First-principles data

[hybrid DFT (HSE06)] IrRhAl₄, film, in (010) orientation,, film thickness ~7 Å, plane indexed on the ordered lattice, Ni replacing the outermost Al atoms: theoretical band-gap energy = 0.00 eV
[DFT (PBEsol)] V2S3 (R-3c), (10-11) surface, 4.6 Å film: E_vac − E_F = 5.18 eV
[hybrid DFT (HSE06)] Ir₄Rh (#12), platinum incorporated on the rhodium sublattice, 1 out of 6 (remark: doubtful: it includes the strain energy of another functional's geometry): substitution energy = 0.35 eV
[hybrid DFT (HSE06)] TaZn2Al5 (C2/m), V substituting for Ta, 1 in 4: DOS within ~0.4 eV of E_F = 0.313 states/eV per atom
[LDA+U] Mg3V2O8 (R-3m), (0001) surface, 13.7 Å film: CBM depth below vacuum = 5.54 eV
[DFT (LDA)] CsRbCd₂P₂ (#164), carbon incorporated on the phosphorus sublattice, 1 out of 8 (remark: doubtful): M_tot per cell = 0.224 μB, maximum spin magnetic moment on a single atom = 0.096 μB
[hybrid DFT (HSE06)] FrZnI₃ (#36): theoretical band-gap energy = 4.11 eV
[Stillinger-Weber (force field)] Cd₂Hg₈Se₃S₅Te₂ (#5): shear modulus (VRH average) = 21.06 GPa, aggregate Young's modulus Y (VRH) = 56.10 GPa, max. Γ phonon freq. (computed cell) = 342.4 cm⁻¹, formation energy referenced to the I-4m2 phases of CdHg₄Se₄Te and CdHg₄S₄Te = -0.092 meV per atom, Hill-averaged Poisson ratio = 0.332, polycrystalline longitudinal elastic wave velocity v_l = 3.341 km/s